ZrNb$_2$N$_3$ in P$\bar{6}$m2, point defect Nb$_{\mathrm{Zr}}^{×}$, 48 atoms/cell | DFT (r2SCAN) | average outward breathing displacement of the defect's nearest neighbours -0.028 Å | largest displacement of a host atom 0.029 Å
Sr4Zn in I4/mmm | r2SCAN+SOC | electronic density of states near the Fermi level (within about 0.4 eV) 1.038 states/eV per atom
Al$_5$P$_2$Sb$_3$ in R3m | DFT (r2SCAN) | average volume per atom 26 Å^3/atom
ScZrIn (10$\bar{1}$0) surface in P6$_3$/mmc, 13.0 Å thin film | hybrid DFT (HSE06) | workfunction 3.6 eV
MnNi$_3$Ga$_2$ (10$\bar{1}$0) surface in P$\bar{3}$m1, 7.0 Å thin film | PET-OMat-S (machine-learned potential) | surface energy per unit area 1.6 J m⁻²
SbSeCl in P21/m, sheet, 2 layers | GW (G0W0@PBE) | theoretical band gap 1.9 eV
Mg$_2$Sb$_3$As in Cm | DFT (r2SCAN) | calculated density 5.017 g/cm³ | average nearest-neighbour interatomic distance 2.716 Å | lattice parameter a 8.879 Å | b lattice parameter 8.652 Å | cell parameter along the c axis 12.64 Å | ∠(a, c) of the conventional cell 90.59 deg
In$_6$Sn$_7$ (10$\bar{1}$1) surface in R$\bar{3}$m, 10.9 Å thin film | DFT (PBEsol) | average nearest-neighbour interatomic distance 3.051 Å | slab thickness between the outermost nuclei 9.971 Å | minimum distance between any two atoms 2.933 Å
Pd$_2$Al (001) surface in Pnma, 7.8 Å thin film | DFT (r2SCAN) | average nearest-neighbour interatomic distance 2.500 Å | slab thickness between the outermost nuclei 6.448 Å | minimum distance between any two atoms 2.442 Å
C54 TiGe$_2$ (010) surface, 10.7 Å thin film | DFT-LDA | surface energy per unit area 1.7 J m⁻²
Ge6Si5C3 in Cm, neutral Ge vacancy (site 6 of 6), 28-atom cell | r2SCAN+SOC | electronic density of states near the Fermi level (within about 0.4 eV) 0.092 states/eV per atom
ZrSn$_3$S$_6$Se$_2$ in P3m1, point defect P$_{\mathrm{S}}$ (site 4 of 6), 1 of 18 replaced | MACE-MPA-0+D3(BJ) (machine-learned potential) | substitution energy 1.8 eV
1T-PtSe$_2$, point defect Te$_{\mathrm{Pt}}$, 1 of 9 replaced | rev-vdW-DF2 | electronic density of states near the Fermi level (within about 0.4 eV) 0.312 states/eV per atom
Au9Sn in C2/m, (010) surface, 4.2 Å film | hybrid DFT (HSE06) | theoretical band gap 0.0 eV
Ti$_6$CN in P$\bar{3}$1c, point defect V$_{\mathrm{Ti}}^{×}$, 48-atom cell, μ$_i$ = μ$_i$(pure element) | r2SCAN+rVV10 (remark: doubtful: it includes the strain energy of another functional's geometry) | energy of formation 4.0 eV
Hf$_2$STe$_3$ in P$\bar{3}$m1 | MACE-MPA-0+D3(BJ) (machine-learned potential) | formation enthalpy -1.0 eV per atom